Calculated properties

crystal  symmetry  case  functional  remark  result
NiPtGa intermetallic  P63/mmc  -  r2SCAN  -  V_zz(Pt) -14.7 ×10²¹ V/m²; η_Q(Pt) 0.00
calcium nickel fluoride (CaNi2F6)  P-31m  -  GW (G₀W₀@r²SCAN)  -  energy separation between the spin-up and spin-down conduction band minima 0.03 eV; spectral weight of the quasiparticle peak at the CBM 0.76
Ba3Si2P4  C2/c  electron transport  r²SCAN + spin-orbit coupling  The undoped crystal's own electrons and holes change the coefficient by 10 μV/K or more up to 10¹⁸ per cm³ at 900 K, and the second set's often at heavier doping and lower temperature too. Those values hang on the gap, and on giving electrons and holes the same relaxation time. r2SCAN usually makes a gap too narrow. HSE06 gives these bands a gap of 1.24 eV  maximum PF/τ at 600 K with a Seebeck coefficient of at least 100 μV/K in magnitude 23 ×10¹⁰ W/(m K² s)
AuRu(SO4)2  P-1  197Au Mössbauer spectrum  r2SCAN  -  ΔE_Q(Au) -2.88 mm/s; V_zz(Au) -26.3 ×10²¹ V/m²; η_Q(Au) 0.45
Fe3Ir intermetallic  Pmmn  193Ir Mössbauer spectrum  r2SCAN  -  ΔE_Q(Ir) 1.18 mm/s; V_zz(Ir) 7.02 ×10²¹ V/m²; η_Q(Ir) 0.76
triclinic Mg2V2O7  -  Si_{V}, Wyckoff 2i, x = 0.36, y = 0.29, z = 0.86, growth conditions giving the defect its lowest formation energy  r²SCAN with HSE06 band edges  -  formation energy at the VBM for charge state +2 0.90 eV; formation energy at the VBM for charge state 0 1.56 eV; formation energy at the VBM for charge state -1 3.34 eV
PdBr4Cl  P-1  -  r²SCAN+rVV10 shifted to the HSE06 gap  -  direct absorption coefficient at 589 nm 4.1 per μm
sodium iridium fluoride (NaIrF6)  C2/m  -  r2SCAN  -  magnitude of e²qQ/h at the Ir site 916 MHz; highest Ir NQR frequency 458 MHz
AgSO3  P21/c  -  r2SCAN  -  e⁻ polaron eff. mass 5.8 m_e
Co3Ir intermetallic  P63/mmc  -  r2SCAN  -  lowest plasmon frequency 23.40 eV
P312 SrGeTeO6(0001) on P-3m1 La2O3(0001)  -  -  r²SCAN+rVV10 with HSE06 band edges  -  E_v(SrGeTeO6) - E_v(La2O3) -2.06 eV; E_c(SrGeTeO6) - E_c(La2O3) -2.09 eV
LiBeN  P21/c  Gd on Li's site  r²SCAN with HSE06 band edges  further charges may be stable; 4f levels left out  (+/2+) defect level above the top of the valence band 2.76 eV; (+/2+) defect level below the bottom of the conduction band 1.14 eV; (0/+) defect level above the top of the valence band 3.36 eV; (0/+) defect level below the bottom of the conduction band 0.54 eV
lithium tin sulfide (Li2SnS3)  C2/c  hole transport  r²SCAN + spin-orbit coupling  -  peak relaxation-time-normalized power factor at room temperature 42 ×10¹⁰ W/(m K² s); peak relaxation-time-normalized power factor at 600 K 64 ×10¹⁰ W/(m K² s); peak relaxation-time-normalized power factor at 900 K 79 ×10¹⁰ W/(m K² s)
ScMnPd6 intermetallic  P4/mmm  -  r²SCAN + spin-orbit coupling  -  magnetocrystalline anisotropy energy per unit volume -0.16 MJ/m³; anisotropy energy E_ani -0.12 meV per magnetic atom
aluminum nitride (AlN)  P42/mnm  Si_{N}  r²SCAN with HSE06 band edges  -  (-/0) defect level below the bottom of the conduction band 2.08 eV
ullmannite-type IrSbSe  -  -  r2SCAN  -  V_zz(Ir) -5.83 ×10²¹ V/m²; η_Q(Ir) 0.00; magnitude of e²qQ/h at the Ir site 115 MHz; highest Ir NQR frequency 57.5 MHz